Computed values

Fe₆Mn₅Ni [Immm, #71]
functional: MACE-MPA-0 (machine-learned potential)
Voigt–Reuss–Hill shear modulus: 89.47 GPa
Hill-averaged Young's modulus: 214.6 GPa
Poisson's ratio (Voigt–Reuss–Hill average): 0.199
polycrystalline P-wave velocity: 5.325 km s⁻¹
aggregate shear-wave velocity V_S: 3.264 km s⁻¹
θ_D from elastic constants: 482.1 K

W₈Pt [I4/mmm, #139], at 8 GPa
functional: LAK
N(E) within ~0.2 eV of E_F: 0.676 states/eV per atom

ScGe₂ [Cmcm, #63], +3.38% shear strain between [100] and [001]
functional: r²SCAN
average nearest-neighbor distance ⟨d_NN⟩: 2.648 angstrom
distance from scandium to the closest atom in its first coordination shell: 2.754 angstrom
longest center-to-vertex distance in the Sc coordination polyhedron: 3.074 angstrom

La₆Bi₃PSe₂ [C2/m, #12]
functional: r²SCAN
ΔH_f: -1.70 eV atom⁻¹

cadmium dolomite (MgCdC₂O₆), -4.5% uniaxial strain along [11-20]
functional: r²SCAN
strain energy per atom: 11.85 meV/atom
uniaxial stress σ (positive in tension): -7.934 GPa

Ba₂Hf₂ZrO₈ [C2/m, #12]
functional: PBEsol
conduction-band effective mass: 1.27 m₀

Li₂RhGa [F4̄3m, #216], -2.4% biaxial strain in the (001) plane
functional: PBEsol
N(E) within ~0.2 eV of E_F: 0.327 states/eV per atom
average v_F: 7.638 10⁵ m/s
average in-plane normal stress (+ tensile, − compressive): -2.103 GPa

Cd₂Sn₂HgTe₅ [P1, #1]
functional: HSE06
N(E) within ~0.4 eV of E_F: 0.220 states/eV per atom

InGa₃BAs₅ [R3m, #160]
functional: mBEEF
mean atomic volume: 22.1 A^3/atom

TiCo₂Ni [I4̄m2, #119]
functional: LDA
magnetic moment: 0.51 μ_B/atom

LaCoSi₂ [Cmcm, #63]
functional: r²SCAN
ρ: 5.897 g/cm³
average nearest-neighbor distance ⟨d_NN⟩: 2.501 angstrom
unit-cell parameter a: 4.233 angstrom
lattice parameter b: 16.55 angstrom
c: 4.083 angstrom
mean distance between the cobalt site and the 5 closest atoms: 2.351 angstrom

Bi₂SbGaTe₆ [R3m, #160]
functional: r2SCAN+D3(BJ)
mean atomic volume: 32.4 A^3/atom

Li₂ZnTi₃O₈ [P2₁3, #198]
functional: r2SCAN50
calculated E_g (direct): 8.451 eV

V₃Cr₂Al [P4/mmm, #123]
functional: HSE06
N(E) within ~0.2 eV of E_F: 0.321 states/eV per atom

Ir3Co4Rh [P4mm]
functional: MACE-MPA-0 (machine-learned potential)
mean atomic volume: 12.8 A^3/atom

Mg₂GeO₄ [Imma, #74]
functional: PBEsol
conduction-band effective mass: 0.35 m₀

CdSc₂O₄ [Fd3̄m, #227], at 4 GPa
functional: PBEsol
C44: 75.53 GPa
Poisson's ratio (Voigt–Reuss–Hill average): 0.354
polycrystalline P-wave velocity: 6.986 km s⁻¹
aggregate shear-wave velocity V_S: 3.317 km s⁻¹
θ_D from elastic constants: 477.3 K

TiAu2Ga [P4/mmm]
functional: PBEsol
N(E) within ~0.2 eV of E_F: 0.693 states/eV per atom
average v_F: 4.707 10⁵ m/s
spin polarization near E_F: -2.82 %
C11: 158.2 GPa
C12: 104.3 GPa
C13: 116.6 GPa

CaPb3Ge2O8 [C2]
functional: DD-r2SCANH
calculated E_g (direct): 4.912 eV

CO₂ [P4₂/mnm, #136], at 8 GPa
functional: PBEsol+D3(BJ)
median energy of optical excitations: 9.422 eV

Ni₃Te₄ [R3̄m, #166], on the lattice of Ni3Se4
functional: r2SCAN+rVV10
average nearest-neighbor distance ⟨d_NN⟩: 2.396 angstrom
mean distance between the tellurium site and the 3 closest atoms: 2.417 angstrom

HfTi₃Sn₂ [P3̄m1, #164], P-3m1 order with 43% unlike pairs
functional: PBEsol
N(E) within ~0.4 eV of E_F: 0.889 states/eV per atom
energy relative to the ordered P6̄m2 structure: -6.065 meV/atom

In3Ga4P3Sb4 [R3m], at 4 GPa
functional: HSE06
remark: doubtful: the run may have ended in a false, metastable or unconverged electronic or spin state
calculated VBM–CBM gap: 0.00 eV

SnSe [P6̄m2, #187]
functional: PBEsol
ρ: 6.317 g/cm³
average nearest-neighbor distance ⟨d_NN⟩: 2.987 angstrom
unit-cell parameter a: 3.931 angstrom
c: 3.883 angstrom
mean distance between the tin site and the 6 closest atoms: 2.987 angstrom
experiment: SnSe (Pnma): density = 6.18 g/cm³ (theoretical (fully dense) density)

MnNbZn₆ [P4/mmm, #123]
functional: HSE06
magnetic moment: 0.40 μ_B/atom

BeCu₂PbSe₄ [C2, #5]
functional: HSE06
remark: doubtful: it includes the strain energy of another functional's geometry
energy relative to the ordered I4̄2m structure: -9.621 meV/atom

Y₃N₂ [R3̄m, #166]
functional: MACE-MPA-0 (machine-learned potential)
ΔH_f: -1.38 eV atom⁻¹

PtZn₇ [Fm3̄m, #225], +1.5% biaxial strain in the (110) plane
functional: r²SCAN
remark: doubtful: the k-mesh, or the interpolation on it, may be too coarse
ρ: 9.502 g/cm³
average nearest-neighbor distance ⟨d_NN⟩: 2.672 angstrom
distance from platinum to the closest atom in its first coordination shell: 2.672 angstrom
perpendicular strain ε_⊥ along the (110) normal: -1.265 %

Hf₃Zr₃CoBi₂ [P6̄2m, #189], +1% biaxial strain in the (0001) plane
functional: r²SCAN
unit-cell parameter a: 7.921 angstrom
c: 3.616 angstrom
ρ: 10.87 g/cm³
average nearest-neighbor distance ⟨d_NN⟩: 2.831 angstrom
distance from bismuth to the closest atom in its first coordination shell: 3.037 angstrom
longest center-to-vertex distance in the Bi coordination polyhedron: 3.123 angstrom

Ti₂NbCrC₃ [Cm, #8]
functional: PET-OMat-S (machine-learned potential)
mean atomic volume: 11.4 A^3/atom

Co₂Ga₂S₅ [P6₃/mmc, #194]
functional: PBEsol+DMFT
max. long-lived d moment (PM state): 0.797 μ_B
largest equal-time local magnetic moment of any d shell: 1.526 μ_B
m*/m_band: 2.828

HfZr₃S₆Se₂ [P3m1, #156]
functional: r²SCAN
conduction-band effective mass: 0.75 m₀